{"compound": "In8N5P3", "space_group": "Pm, monoclinic", "system": "neutral In vacancy (V_In) (site 2 of 8), periodic cell with 32 atoms", "method": "DFT-PBEsol", "remark": "doubtful: a label or description may not fit the structure that was computed", "DOS within ~0.4 eV of E_F [states/eV per atom]": 0.159}